## Si-O bond cleavage in SiF3-OSi(OH)3 by H2O(aq) aided by AcOH, with SiF3-OSi(OH)3 as a model cluster for SiO2, 3 further explicit waters, etchant at 1 mol/L, associative path
LC-ωPBE-D3(BJ)/SMD//B3LYP-D4 results
remark: this method missed its lab check
free energy of the pre-reaction complex with respect to the isolated reactants at 25 °C: 9.8 kJ mol⁻¹
ΔG‡(TS1) vs. separated reactants (Si–O formation, 25 °C): 15.8 kJ mol⁻¹
G(first intermediate, adduct) − G(separated reactants) at 25 °C: 1.7 kJ mol⁻¹
G_rel(TS2) at 25 °C (Si–O bond making, isolated reactants = 0): 28.5 kJ mol⁻¹
Gibbs energy ΔG of the 2nd intermediate (addition complex) relative to the infinitely separated reactants at 25 °C: 3.8 kJ mol⁻¹
Gibbs free energy change for forming the third intermediate (adduct) from the isolated reactants at 25 °C: 19.9 kJ mol⁻¹

## H3O⁺-mediated Sc–N bond hydrolysis in Sc(OH)F(H2O)–NHSc(OH)2(H2O) (ScN cluster model) in aqueous solution, 3 further explicit waters, etchant at 1 mol/L, hydrolysis
ωB97M-V/C-PCM//B3LYP-D4 results
remark: this method missed its lab check; includes the metal's uptake of water; the metal may hold too few waters; forms with a further bridge, which can be much lower, were left out
free energy of the pre-reaction complex with respect to the isolated reactants at 25 °C: -161.0 kJ mol⁻¹
ΔG(TS) relative to separated reactants (Sc–N bond breaking, H transfer, 25 °C): -101.4 kJ mol⁻¹
Gibbs free energy of the product complex relative to the separated reactants at 25 °C: -216.1 kJ mol⁻¹

## Si–C bond cleavage by HF in the low-k organosilicate cluster model Si(OH)3-CH3 in aqueous solution, 2 further explicit waters, etchant at 1 mol/L, associative path
ωB97M-V/SMD//B3LYP-D4 results
remark: this method missed its lab check
free energy of the pre-reaction complex with respect to the isolated reactants at 25 °C: 22.3 kJ mol⁻¹
G_rel of the 1st TS (Si–F formation with 2-fold H transfer, 25 °C, separated reactants as reference): 76.1 kJ mol⁻¹
Gibbs energy of the addition intermediate at 25 °C measured from the isolated reactants: 70.2 kJ mol⁻¹
Gibbs energy at 25 °C of the second transition state, where the Si–C bond is cleaved and hydrogen is transferred, referenced to infinitely separated reactants: 167.6 kJ mol⁻¹
Gibbs free energy of the product complex relative to the separated reactants at 25 °C: -93.7 kJ mol⁻¹

## Ge-Si bond oxidation by H2O2 + F⁻ (aqueous, SiGe cluster model Ge(SiH3)2(OH)-SiH3), 3 further explicit waters, etchant at 1 mol/L, its parts already together, multistep oxidation
ωB97M-V/C-PCM//B3LYP-D4 results
remark: this method missed its lab check
free energy of the pre-reaction complex with respect to the isolated reactants at 25 °C: 13.0 kJ mol⁻¹
ΔG‡(TS1) vs. separated reactants (Si–F formation, 25 °C): 43.4 kJ mol⁻¹
Gibbs free energy of the first intermediate (bond intact) relative to the separated reactants at 25 °C: 8.7 kJ mol⁻¹
relative Gibbs free energy of intermediate 2 at 25 °C (bond broken and not replaced, separated reactants = 0): 8.4 kJ mol⁻¹
I3 Gibbs energy relative to the reactant asymptote, bond broken with nothing substituted in its place, 25 °C: 0.0 kJ mol⁻¹
Gibbs free energy of the fourth transition state (Si-F bond cleavage) relative to the separated reactants at 25 °C: 43.1 kJ mol⁻¹

## HF-induced splitting of SiF3-N(CH3)SiH3 (SiCN model cluster) at its Si–N bond under aqueous conditions, 3 further explicit waters, etchant at 1 mol/L, associative path
DLPNO-CCSD(T)/CBS//B3LYP-D4 plus ωB97M-V/SMD solvation results
remark: this method missed its lab check
free energy of the pre-reaction complex with respect to the isolated reactants at 25 °C: 34.2 kJ mol⁻¹
Gibbs free energy of the first transition state (Si-F bond formation and H transfer) relative to the separated reactants at 25 °C: 44.0 kJ mol⁻¹
G(first intermediate, adduct) − G(separated reactants) at 25 °C: 20.3 kJ mol⁻¹
Gibbs energy ΔG of the 2nd intermediate (addition complex) relative to the infinitely separated reactants at 25 °C: -26.7 kJ mol⁻¹
Gibbs free energy of TS3 (Si-O bond formation) relative to the separated reactants at 25 °C: -13.3 kJ mol⁻¹
Gibbs free energy change for forming the third intermediate (adduct) from the isolated reactants at 25 °C: -47.0 kJ mol⁻¹

## peroxyacetic acid/HF oxidation of the Ge-Ge bond in GeH(GeH3)(OH)-GeH3, a cluster model of germanium, in water, 3 further explicit waters, etchant at 1 mol/L, its parts already together, multistep oxidation
PBE0-D3(BJ)/SMD//B3LYP-D4 results
remark: this method missed its lab check
free energy of the pre-reaction complex with respect to the isolated reactants at 25 °C: 14.9 kJ mol⁻¹
Gibbs energy of the addition intermediate at 25 °C measured from the isolated reactants: 27.3 kJ mol⁻¹
relative free energy of TS2 with respect to the isolated reactants (2 Ge-O bonds formed, Ge-Ge and O-O bonds broken, at 25 °C): 93.7 kJ mol⁻¹
Gibbs free energy of the product complex relative to the separated reactants at 25 °C: -348.9 kJ mol⁻¹

## the aqueous cleavage of the Hf-O bond of Hf(OH)3-OHf(OH)3 (a cluster model of HfO2) by OH⁻, 4 further explicit waters, etchant at 1 mol/L, hydrolysis
ωB97M-V/SMD//B3LYP-D4 results
remark: this method missed its lab check; includes the metal's uptake of water; the metal may hold too few waters; forms with a further bridge, which can be much lower, were left out
free energy of the pre-reaction complex with respect to the isolated reactants at 25 °C: -159.1 kJ mol⁻¹
activation free energy ΔG‡ for breaking the Hf-O bond at 25 °C (referenced to infinitely separated reactants): -102.7 kJ mol⁻¹
Gibbs free energy of the product complex relative to the separated reactants at 25 °C: -137.8 kJ mol⁻¹

## silicon nitride Si-N scission by OH⁻ with N(CH3)4⁺ (aqueous, cluster model Si(NH2)2(OH)-NH2), 3 further explicit waters, etchant at 1 mol/L, its parts already together, associative path
PBE0-D3(BJ)/SMD//B3LYP-D4 results
remark: this method missed its lab check
free energy of the pre-reaction complex with respect to the isolated reactants at 25 °C: -4.3 kJ mol⁻¹
Gibbs free energy of the first transition state (Si-O bond formation and H transfer) relative to the separated reactants at 25 °C: 64.6 kJ mol⁻¹
G(first intermediate, adduct) − G(separated reactants) at 25 °C: 27.7 kJ mol⁻¹
G(TS2) − G(separated reactants) for H transfer at 25 °C: 31.9 kJ mol⁻¹
Gibbs energy ΔG of the 2nd intermediate (addition complex) relative to the infinitely separated reactants at 25 °C: 6.7 kJ mol⁻¹
relative Gibbs energy of TS3 (Si-N scission and H transfer, 25 °C, separated reactants = 0): 6.5 kJ mol⁻¹

## wet-etch step in which aqueous F⁻ breaks the Ge-O bond of the GeO2 cluster model Ge(OH)3-OGe(OH)3, 4 further explicit waters, etchant at 1 mol/L, associative path
r2SCAN-D4/SMD//B3LYP-D4 results
remark: this method missed its lab check
free energy of the pre-reaction complex with respect to the isolated reactants at 25 °C: -22.6 kJ mol⁻¹
ΔG‡(TS1) vs. separated reactants (Ge–F formation, 25 °C): -7.3 kJ mol⁻¹
G(first intermediate, adduct) − G(separated reactants) at 25 °C: -23.7 kJ mol⁻¹
G(TS2) − G(separated reactants) for H transfer at 25 °C: 21.7 kJ mol⁻¹
Gibbs energy ΔG of the 2nd intermediate (addition complex) relative to the infinitely separated reactants at 25 °C: 25.6 kJ mol⁻¹
relative Gibbs energy of TS3 (Ge-O scission and H transfer, 25 °C, separated reactants = 0): 24.9 kJ mol⁻¹

## aqueous Si-N scission of Si(OH)F2-NHSiH3 (SiN cluster model) by 2 HF, 3 further explicit waters, etchant at 1 mol/L, its parts already together, associative path
LC-ωPBE-D3(BJ)/SMD//B3LYP-D4 results
remark: this method missed its lab check
free energy of the pre-reaction complex with respect to the isolated reactants at 25 °C: 29.0 kJ mol⁻¹
Gibbs free energy of the first transition state (Si-F bond formation and H transfer) relative to the separated reactants at 25 °C: 40.5 kJ mol⁻¹
G(first intermediate, adduct) − G(separated reactants) at 25 °C: 16.2 kJ mol⁻¹
G(TS2) − G(separated reactants) for H transfer at 25 °C: 13.8 kJ mol⁻¹
Gibbs energy ΔG of the 2nd intermediate (addition complex) relative to the infinitely separated reactants at 25 °C: -9.7 kJ mol⁻¹
Gibbs free energy of the product complex relative to the separated reactants at 25 °C: -59.2 kJ mol⁻¹

## H3O⁺-mediated Al–O bond hydrolysis in AlCl2(H2O)–OAl(OH)2(H2O) (Al2O3 cluster model) in aqueous solution, 3 further explicit waters, etchant at 1 mol/L, hydrolysis
LC-ωPBE-D3(BJ)/SMD//B3LYP-D4 results
remark: this method missed its lab check; includes the metal's uptake of water; the metal may hold too few waters; forms with a further bridge, which can be much lower, were left out
free energy of the pre-reaction complex with respect to the isolated reactants at 25 °C: -39.8 kJ mol⁻¹
activation free energy ΔG‡ for breaking the Al-O bond at 25 °C (referenced to infinitely separated reactants): -8.0 kJ mol⁻¹
Gibbs free energy of the product complex relative to the separated reactants at 25 °C: -21.1 kJ mol⁻¹

## aqueous-phase reaction of OH⁻ and N(CH3)4⁺ with the silicon cluster model SiH(OH)2-SiH3 that breaks the Si–Si bond, 3 further explicit waters, etchant at 1 mol/L, its parts already together, associative path
ωB97M-V/SMD//B3LYP-D4 results
remark: this method missed its lab check
free energy of the pre-reaction complex with respect to the isolated reactants at 25 °C: -23.7 kJ mol⁻¹
G(first intermediate, adduct) − G(separated reactants) at 25 °C: 0.5 kJ mol⁻¹
ΔG(separated reactants → TS2) for Si–Si bond cleavage at 25 °C: 5.9 kJ mol⁻¹
G(INT2) − G(separated reactants) at 25 °C (bond broken, new group on the center): -37.2 kJ mol⁻¹
free energy of the H-transfer transition state TS3 relative to the isolated reactants at 25 °C: -29.9 kJ mol⁻¹
Gibbs free energy of the product complex relative to the separated reactants at 25 °C: -133.2 kJ mol⁻¹

## HF-assisted oxidation by H2O2 in water of the Ge-Si bond in a GeH2(OH)-SiH3 cluster representing SiGe, 3 further explicit waters, etchant at 1 mol/L, its parts already together, multistep oxidation
ωB97M-V/SMD//B3LYP-D4 results
remark: this method missed its lab check
free energy of the pre-reaction complex with respect to the isolated reactants at 25 °C: 17.1 kJ mol⁻¹
Gibbs free energy of the intermediate (bond intact) relative to the separated reactants at 25 °C: 21.3 kJ mol⁻¹
Gibbs energy of the second transition state relative to the separated reactants (Ge-O forms, Si-O forms, Ge-Si breaks, O-O breaks and 2 H transfers, 25 °C): 78.7 kJ/mol
Gibbs free energy of the product complex relative to the separated reactants at 25 °C: -436.9 kJ mol⁻¹

## aqueous cleavage of the Si-Ge bond of SiH2-Ge on an edge of a ten-atom cage cut from silicon and capped with H, as on a (100) face, with Si elsewhere (a cluster model of SiGe) by F⁻, 3 further explicit waters, etchant at 1 mol/L, associative path
PBE0-D3(BJ)/SMD//B3LYP-D4 results
remark: this method missed its lab check
free energy of the pre-reaction complex with respect to the isolated reactants at 25 °C: 30.8 kJ mol⁻¹
ΔG‡(TS1) vs. separated reactants (Si–F formation, 25 °C): 56.9 kJ mol⁻¹
G(first intermediate, adduct) − G(separated reactants) at 25 °C: 44.1 kJ mol⁻¹
G(INT2) − G(separated reactants) at 25 °C (bond broken, new group on the center): 51.3 kJ mol⁻¹
ΔG‡ of TS3 for Si–O formation with H transfer at 25 °C, measured from the separated reactants: 93.9 kJ mol⁻¹
Gibbs free energy of the product complex relative to the separated reactants at 25 °C: 20.4 kJ mol⁻¹

## H2SO4-promoted Si–N hydrolysis of the silicon nitride model cluster Si(OH)3-NH2 in water, 3 further explicit waters, etchant at 1 mol/L, its parts already together, associative path
LC-ωPBE-D3(BJ)/SMD//B3LYP-D4 results
remark: this method missed its lab check
free energy of the pre-reaction complex with respect to the isolated reactants at 25 °C: -24.4 kJ mol⁻¹

## aqueous oxidation of the Si-Sb bond of SiF3-SbH2 (a cluster model of antimony-doped silicon) by peracetic acid, 3 further explicit waters, etchant at 1 mol/L, multistep oxidation
ωB97M-V/C-PCM//B3LYP-D4 results
remark: this method missed its lab check
free energy of the pre-reaction complex with respect to the isolated reactants at 25 °C: 37.8 kJ mol⁻¹
Gibbs free energy of the first transition state (Si-O bond formation and H transfer) relative to the separated reactants at 25 °C: 43.3 kJ mol⁻¹
Gibbs energy of the addition intermediate at 25 °C measured from the isolated reactants: 45.8 kJ mol⁻¹
Gibbs energy of the second transition state relative to the separated reactants (Si-O forms, Sb-O forms, Si-Sb breaks, O-O breaks and H transfer, 25 °C): 67.0 kJ/mol
Gibbs free energy of the product complex relative to the separated reactants at 25 °C: -400.7 kJ mol⁻¹

## W-O bond breaking by OH⁻(aq) in WO3 modeled as a WO2(OH)-OWO2OH cluster, 6 further explicit waters, etchant at 1 mol/L, hydrolysis
ωB97M-V/C-PCM//B3LYP-D4 results
remark: this method missed its lab check; includes the metal's uptake of water; the metal may hold too few waters; forms with a further bridge, which can be much lower, were left out
free energy of the pre-reaction complex with respect to the isolated reactants at 25 °C: -168.5 kJ mol⁻¹
activation free energy ΔG‡ for breaking the W-O bond at 25 °C (referenced to infinitely separated reactants): -132.9 kJ mol⁻¹
Gibbs free energy of the product complex relative to the separated reactants at 25 °C: -139.5 kJ mol⁻¹

## reaction of OH⁻(aq) with the low-k SiOCH model cluster Si(OH)3-CH3 that cleaves the Si–C bond, 2 further explicit waters, etchant at 1 mol/L, associative path
ωB97M-V/C-PCM//B3LYP-D4 results
remark: this method missed its lab check
free energy of the pre-reaction complex with respect to the isolated reactants at 25 °C: -16.4 kJ mol⁻¹
ΔG‡(TS1) vs. separated reactants (Si–O formation, 25 °C): 30.3 kJ mol⁻¹
Gibbs energy of the addition intermediate at 25 °C measured from the isolated reactants: 19.6 kJ mol⁻¹
Gibbs energy at 25 °C of the second transition state, where the Si–C bond is cleaved and hydrogen is transferred, referenced to infinitely separated reactants: 100.1 kJ mol⁻¹
Gibbs free energy of the product complex relative to the separated reactants at 25 °C: -102.9 kJ mol⁻¹

## Ga–O scission reaction between H3PO4 and a water-solvated gallium silicate cluster (Ga(OH)2(H2O)-OSi(OH)3), 3 further explicit waters, etchant at 1 mol/L, a path on which the metal first binds the new group
ωB97M-V/C-PCM//B3LYP-D4 results
remark: this method missed its lab check; includes the metal's uptake of water; the metal may hold too few waters; forms with a further bridge, which can be much lower, were left out
free energy of the pre-reaction complex with respect to the isolated reactants at 25 °C: -30.3 kJ mol⁻¹
relative Gibbs energy of intermediate 1 (bond intact, new group other than H2O on the metal center, 25 °C, separated reactants = 0): 1.3 kJ mol⁻¹
G(TS2) − G(separated reactants) for H transfer at 25 °C: 4.7 kJ mol⁻¹
Gibbs energy of the 2nd intermediate with respect to the infinitely separated reactants at 25 °C (bond retained, new group other than water coordinated to the metal): -37.2 kJ mol⁻¹
G_rel of intermediate 3 (bond intact, new non-H2O ligand on metal, zero at separated reactants, 25 °C): -23.6 kJ mol⁻¹
Gibbs free energy of the fourth transition state (Ga-O bond cleavage) relative to the separated reactants at 25 °C: -13.3 kJ mol⁻¹

## HCl-induced splitting of AlCl2(H2O)-PH2 (AlP model cluster) at its Al–P bond under aqueous conditions, 3 further explicit waters, etchant at 1 mol/L, its parts already together, a path on which the metal first binds the new group
DLPNO-CCSD(T)/CBS//B3LYP-D4 plus ωB97M-V/SMD solvation results
remark: this method missed its lab check; includes the metal's uptake of water; the metal may hold too few waters
free energy of the pre-reaction complex with respect to the isolated reactants at 25 °C: 2.2 kJ mol⁻¹
ΔG(TS1) vs. separated reactants (H transfer, 25 °C): 20.3 kJ mol⁻¹
relative Gibbs free energy of INT1 vs. separated reactants (bond intact, no new non-water group on the metal, 25 °C): -98.4 kJ mol⁻¹
G_rel(TS2) at 25 °C (Al–Cl bond making, isolated reactants = 0): -46.9 kJ mol⁻¹
Gibbs energy of the 2nd intermediate with respect to the infinitely separated reactants at 25 °C (bond retained, new group other than water coordinated to the metal): -79.2 kJ mol⁻¹
ΔG(separated reactants → Al-P cleavage TS3) at 25 °C: -77.1 kJ mol⁻¹

## the aqueous cleavage of the Si-N bond of Si(NH2)2(OH)-N(SiH3)2 (a cluster model of silicon nitride) by H3PO4 with H3O⁺, 3 further explicit waters, etchant at 1 mol/L, its parts already together, associative path
ωB97M-V/C-PCM//B3LYP-D4 results
remark: this method missed its lab check
free energy of the pre-reaction complex with respect to the isolated reactants at 25 °C: -7.1 kJ mol⁻¹
G(first intermediate, adduct) − G(separated reactants) at 25 °C: -27.7 kJ mol⁻¹
G(TS2) − G(separated reactants) for H transfer at 25 °C: -20.8 kJ mol⁻¹
Gibbs energy ΔG of the 2nd intermediate (addition complex) relative to the infinitely separated reactants at 25 °C: -64.9 kJ mol⁻¹
ΔG‡ of TS3 for Si–O formation with H transfer at 25 °C, measured from the separated reactants: -22.1 kJ mol⁻¹
Gibbs free energy change for forming the third intermediate (adduct) from the isolated reactants at 25 °C: -59.8 kJ mol⁻¹

## the aqueous cleavage of the Al-O bond of AlF2(H2O)-OAl(OH)2(H2O) (a cluster model of Al2O3) by HF, 3 further explicit waters, etchant at 1 mol/L, a path on which the metal first binds the new group
ωB97M-V/C-PCM//B3LYP-D4 results
remark: this method missed its lab check; includes the metal's uptake of water; the metal may hold too few waters; forms with a further bridge, which can be much lower, were left out
free energy of the pre-reaction complex with respect to the isolated reactants at 25 °C: -44.2 kJ mol⁻¹
ΔG‡(TS1) vs. separated reactants (Al–F formation, 25 °C): -16.4 kJ mol⁻¹
ΔG of the intermediate vs. separated reactants (bond intact, new ligand other than H2O on the metal, 25 °C): -66.8 kJ mol⁻¹
ΔG of TS2 vs. separated reactants (Al–O cleavage, 25 °C): -32.9 kJ mol⁻¹
Gibbs free energy of the product complex relative to the separated reactants at 25 °C: -50.9 kJ mol⁻¹

## the aqueous cleavage of the Ge-O bond of Ge(OH)-OGeOH (a cluster model of GeO) by H2O2 (keeping its O-O bond), 3 further explicit waters, etchant at 1 mol/L, associative path
LC-ωPBE-D3(BJ)/SMD//B3LYP-D4 results
remark: this method missed its lab check
free energy of the pre-reaction complex with respect to the isolated reactants at 25 °C: 28.9 kJ mol⁻¹
G(first intermediate, adduct) − G(separated reactants) at 25 °C: -3.9 kJ mol⁻¹
ΔG(TS2, 3 H transfers) vs. separated reactants at 25 °C: 24.3 kJ mol⁻¹
Gibbs energy ΔG of the 2nd intermediate (addition complex) relative to the infinitely separated reactants at 25 °C: 8.1 kJ mol⁻¹
Gibbs free energy of the product complex relative to the separated reactants at 25 °C: 1.1 kJ mol⁻¹

## the aqueous cleavage of the Ge-O bond of Ge(OH)3-OSiH3 (a cluster model of SiGe's oxide) by H3PO4, 2 further explicit waters, etchant at 1 mol/L, associative path
LC-ωPBE-D3(BJ)/SMD//B3LYP-D4 results
remark: this method missed its lab check
free energy of the pre-reaction complex with respect to the isolated reactants at 25 °C: 18.6 kJ mol⁻¹
ΔG‡(TS1) vs. separated reactants (Ge–O formation, 25 °C): 23.9 kJ mol⁻¹
G(first intermediate, adduct) − G(separated reactants) at 25 °C: 12.0 kJ mol⁻¹
Gibbs energy ΔG of the 2nd intermediate (addition complex) relative to the infinitely separated reactants at 25 °C: 39.5 kJ mol⁻¹
ΔG(separated reactants → Ge-O cleavage TS3) at 25 °C: 42.9 kJ mol⁻¹
Gibbs free energy of the product complex relative to the separated reactants at 25 °C: 15.9 kJ mol⁻¹

## the aqueous cleavage of the Si-O bond of Si(OSiH3)2(CH3)-OSiH3 (a cluster model of a low-k organosilicate) by H3PO4 with H3O⁺, 3 further explicit waters, etchant at 1 mol/L, its parts already together, direct path with no adduct
LC-ωPBE-D3(BJ)/SMD//B3LYP-D4 results
remark: this method missed its lab check
free energy of the pre-reaction complex with respect to the isolated reactants at 25 °C: 29.0 kJ mol⁻¹
ΔGTS vs. isolated reactants (Si–O formation + Si–O scission + 2 H transfers, T = 25 °C): 73.4 kJ mol⁻¹
Gibbs free energy of the product complex relative to the separated reactants at 25 °C: 31.6 kJ mol⁻¹

## the aqueous cleavage of the Ti-O bond of TiF3-OTi(OH)3 (a cluster model of TiO2) by F⁻, 3 further explicit waters, etchant at 1 mol/L, a path on which the metal first binds the new group
PBE0-D3(BJ)/SMD//B3LYP-D4 results
remark: this method missed its lab check; includes the metal's uptake of water; the metal may hold too few waters; forms with a further bridge, which can be much lower, were left out
free energy of the pre-reaction complex with respect to the isolated reactants at 25 °C: -24.4 kJ mol⁻¹
Gibbs free energy of the first transition state (Ti-F bond formation and H transfer) relative to the separated reactants at 25 °C: -2.3 kJ mol⁻¹
relative Gibbs energy of intermediate 1 (bond intact, new group other than H2O on the metal center, 25 °C, separated reactants = 0): -47.7 kJ mol⁻¹

## Si-O bond breaking by HF2⁻(aq) in SiO2 modeled as a Si(OSiH3)F2-OSiH3 cluster, 1 further explicit water, etchant at 1 mol/L, associative path
ωB97M-V/SMD//B3LYP-D4 results
remark: this method missed its lab check; with so few waters the separated reactants lie too high, so the etchant seems too reactive
free energy of the pre-reaction complex with respect to the isolated reactants at 25 °C: 16.4 kJ mol⁻¹
ΔG‡(TS1) vs. separated reactants (Si–F formation, 25 °C): 16.9 kJ mol⁻¹
G(first intermediate, adduct) − G(separated reactants) at 25 °C: -1.0 kJ mol⁻¹
G_rel(TS2) at 25 °C (Si–O bond making, isolated reactants = 0): 21.1 kJ mol⁻¹
Gibbs energy ΔG of the 2nd intermediate (addition complex) relative to the infinitely separated reactants at 25 °C: 21.0 kJ mol⁻¹
Gibbs free energy of the third transition state (Si–O cleavage with 2 H transfers) relative to the separated reactants at 25 °C: 35.4 kJ mol⁻¹

## scission of the Sn-O linkage in Sn(OH)3-OSn(OH)2CH3, a cluster model for a tin-oxo photoresist, by the OH⁻ anion in water, 3 further explicit waters, etchant at 1 mol/L, hydrolysis
r2SCAN-D4/SMD//B3LYP-D4 results
remark: this method missed its lab check; includes the metal's uptake of water; the metal may hold too few waters; forms with a further bridge, which can be much lower, were left out
free energy of the pre-reaction complex with respect to the isolated reactants at 25 °C: -105.5 kJ mol⁻¹
activation free energy ΔG‡ for breaking the Sn-O bond at 25 °C (referenced to infinitely separated reactants): -70.5 kJ mol⁻¹
Gibbs free energy of the product complex relative to the separated reactants at 25 °C: -87.6 kJ mol⁻¹

## H2O2/NH3 oxidation of the Si-H bond in the SiGe cluster model SiH(GeH3)2-H, in water, 3 further explicit waters, etchant at 1 mol/L, its parts already together, multistep oxidation
PBE0-D3(BJ)/SMD//B3LYP-D4 results
remark: this method missed its lab check
free energy of the pre-reaction complex with respect to the isolated reactants at 25 °C: 24.9 kJ mol⁻¹
Gibbs free energy of the first transition state (Si-O bond formation and H transfer) relative to the separated reactants at 25 °C: 60.7 kJ mol⁻¹
Gibbs energy of the addition intermediate at 25 °C measured from the isolated reactants: 51.5 kJ mol⁻¹
TS2 free energy at 25 °C referenced to infinitely separated reactants (H-O bond making, Si-H and O-O bond breaking): 100.4 kJ mol⁻¹
Gibbs free energy of the product complex relative to the separated reactants at 25 °C: -386.1 kJ mol⁻¹

## the aqueous cleavage of the Si-O bond of SiF3-OSi(OH)3 (a cluster model of SiO2) by HF, 2 further explicit waters, etchant at 1 mol/L, associative path
ωB97M-V/C-PCM//B3LYP-D4 results
remark: this method missed its lab check
free energy of the pre-reaction complex with respect to the isolated reactants at 25 °C: 23.3 kJ mol⁻¹
Gibbs free energy of the first transition state (Si-F bond formation and H transfer) relative to the separated reactants at 25 °C: 46.3 kJ mol⁻¹
G(first intermediate, adduct) − G(separated reactants) at 25 °C: 19.8 kJ mol⁻¹
Gibbs free energy of TS2 (Si–O bond formation with H transfer) relative to the separated reactants at 25 °C: 55.9 kJ mol⁻¹
Gibbs energy ΔG of the 2nd intermediate (addition complex) relative to the infinitely separated reactants at 25 °C: 16.6 kJ mol⁻¹
relative Gibbs energy of TS3 (Si-O scission and H transfer, 25 °C, separated reactants = 0): 36.4 kJ mol⁻¹

## Si-H bond cleavage of cluster SiH2(GeH3)-H (SiGe model) by HF2⁻(aq) with NH4⁺(aq), 3 further explicit waters, etchant at 1 mol/L, its parts already together, associative path
r2SCAN-D4/SMD//B3LYP-D4 results
remark: this method missed its lab check
free energy of the pre-reaction complex with respect to the isolated reactants at 25 °C: 28.3 kJ mol⁻¹
G_rel of the 1st TS (Si–F formation with 2-fold H transfer, 25 °C, separated reactants as reference): 70.0 kJ mol⁻¹
Gibbs energy of the addition intermediate at 25 °C measured from the isolated reactants: 57.4 kJ mol⁻¹
ΔG‡ of TS2 (Si–H scission with H transfer, 25 °C) measured from the separated reactants: 67.5 kJ mol⁻¹
Gibbs free energy of the product complex relative to the separated reactants at 25 °C: -50.7 kJ mol⁻¹

## F⁻-induced Si-O bond rupture with NH4⁺ present in the Si(OSiH3)(OH)F-OSiH3 cluster model of SiO2 in aqueous media, 3 further explicit waters, etchant at 1 mol/L, its parts already together, associative path
ωB97M-V/SMD//B3LYP-D4 results
remark: this method missed its lab check
free energy of the pre-reaction complex with respect to the isolated reactants at 25 °C: 16.9 kJ mol⁻¹
G(first intermediate, adduct) − G(separated reactants) at 25 °C: -0.1 kJ mol⁻¹
Gibbs energy ΔG of the 2nd intermediate (addition complex) relative to the infinitely separated reactants at 25 °C: 63.4 kJ mol⁻¹
ΔG(separated reactants → Si-O cleavage TS3) at 25 °C: 63.8 kJ mol⁻¹
Gibbs free energy of the product complex relative to the separated reactants at 25 °C: 9.1 kJ mol⁻¹